Calculated properties

Ca2InSn in Fm-3m by r²SCAN => electronic density of states at the Fermi level N(E_F) 0.53 per eV per atom